Computed values

- amorphous In-Ga-O with In:Ga = 3:1, Ga atom (bonded to 5 O at 1.85 to 2.08 Å), non-defective cell, melt-quench realization 3: r²SCAN with semicore states (remark: such values missed their lab check; a learned potential made the glass) quadrupole coupling C_Q of ⁷¹Ga -6.6 MHz
- amorphous In-Ga-Zn-O (In:Ga:Zn = 1:4:1), Ga atom (bonded to 5 O; 2.42 Å from the defect) at interstitial H (charge +1; as a hydroxyl; nearest metals Ga at 2.4 Å, Ga at 2.6 Å, In at 2.6 Å, Ga at 2.8 Å and Ga at 2.9 Å): r²SCAN (remark: such values missed their lab check; a learned potential made the glass; includes a lasting rearrangement of the glass) quadrupole coupling C_Q of ⁷¹Ga 16.1 MHz, field-gradient asymmetry η 0.37
- amorphous InGaZnO4 (cooled at 270 K/ps), Ga atom (bonded to 4 O; 2.50 Å from the defect) at interstitial H (charge -1; as H on metal; nearest metals Ga at 1.7 Å, Ga at 1.8 Å, Ga at 2.5 Å, In at 2.8 Å and Ga at 3.2 Å): HSE06 on r²SCAN geometries (remark: such values missed their lab check; a learned potential made the glass; usually not the lowest form at this charge; includes a lasting rearrangement of the glass) quadrupole coupling C_Q of ⁷¹Ga 20.0 MHz
- amorphous In-Ga-Zn-O (In:Ga:Zn = 2:1:1), Ga atom (bonded to 5 O; 2.73 Å from the defect) at interstitial H (charge +1; as a hydroxyl; nearest metals Zn at 2.5 Å, Ga at 2.5 Å, In at 2.6 Å, Ga at 2.7 Å and In at 2.8 Å): HSE06 on r²SCAN geometries (remark: such values missed their lab check; a learned potential made the glass) quadrupole coupling C_Q of ⁷¹Ga 18.9 MHz
- amorphous In-Ga-Zn-O (In:Ga:Zn = 4:1:1), Ga atom (bonded to 5 O at 1.87 to 2.06 Å), non-defective cell, melt-quench realization 1: HSE06 on r²SCAN geometries (remark: such values missed their lab check; a learned potential made the glass) quadrupole coupling C_Q of ⁷¹Ga 11.9 MHz
- amorphous In-Ga-Zn-O (In:Ga:Zn = 2:1:2), Ga atom (bonded to 5 O at 1.89 to 2.08 Å), non-defective cell, melt-quench realization 2: LAK on r²SCAN geometries (remark: such values missed their lab check; a learned potential made the glass) quadrupole coupling C_Q of ⁷¹Ga 13.8 MHz
- amorphous In-Ga-Zn oxide (In:Ga:Zn = 1:3:6), Ga atom (bonded to 4 O at 1.80 to 1.87 Å) (the 4th highest in coupling of 4 such), defect-free, quenched sample 3: r²SCAN (remark: such values missed their lab check; a learned potential made the glass) quadrupole coupling C_Q of ⁷¹Ga 11.6 MHz, field-gradient asymmetry η 0.79
- amorphous In-Ga-Zn-O (In:Ga:Zn = 1:2:1), Ga atom (bonded to 4 O; 2.92 Å from the defect) at an O vacancy holding two H (charge 0; as two H on metals; the missing O was bonded to 1 In, 2 Ga and 1 Zn; nearest metals Zn at 1.9 Å, Ga at 2.0 Å, In at 2.2 Å, Ga at 3.0 Å and Ga at 3.2 Å): HSE06 on r²SCAN geometries (remark: such values missed their lab check; a learned potential made the glass; includes a lasting rearrangement of the glass) quadrupole coupling C_Q of ⁷¹Ga 14.6 MHz
- amorphous In-Ga-O with In:Ga = 1:1, Ga atom (bonded to 5 O; 2.57 Å from the defect) at an O vacancy (charge +2; the missing O was bonded to 1 In and 2 Ga; nearest metals Ga at 2.3 Å, Ga at 2.3 Å, Ga at 2.6 Å, Ga at 2.8 Å and In at 3.1 Å): r²SCAN (remark: such values missed their lab check; a learned potential made the glass) quadrupole coupling C_Q of ⁷¹Ga -23.5 MHz, field-gradient asymmetry η 0.81
- amorphous In-Ga-Zn-O (In:Ga:Zn = 10:1:1), Ga atom (bonded to 4 O at 1.82 to 1.86 Å), non-defective cell, melt-quench realization 2: r²SCAN (remark: such values missed their lab check; a learned potential made the glass) quadrupole coupling C_Q of ⁷¹Ga 11.0 MHz, field-gradient asymmetry η 0.13
- Ga2O3 in the amorphous state, Ga atom (neighbours O at 1.76, 1.85 and 1.90 Å; H at 1.56 Å; nearest metal Ga at 3.09 Å; 1.56 Å from the defect) at an O vacancy holding one H (charge +1; as H on metal; the missing O was bonded to 4 Ga; nearest metals Ga at 1.8 Å, Ga at 2.1 Å, Ga at 2.2 Å, Ga at 2.3 Å and Ga at 3.4 Å): HSE06 on r²SCAN geometries (remark: such values missed their lab check; a learned potential made the glass) quadrupole coupling C_Q of ⁷¹Ga -28.4 MHz, field-gradient asymmetry η 0.34
- amorphous In-Ga oxide (In:Ga = 1:5), Ga atom (bonded to 5 O; 2.85 Å from the defect) at an O vacancy holding two H (charge 0; as two H on metals; the missing O was bonded to 3 Ga; nearest metals Ga at 2.0 Å, Ga at 2.0 Å, Ga at 2.5 Å, Ga at 3.2 Å and Ga at 3.6 Å): HSE06 on r²SCAN geometries (remark: such values missed their lab check; a learned potential made the glass; the sign means little, as η is near 1) quadrupole coupling C_Q of ⁷¹Ga 18.2 MHz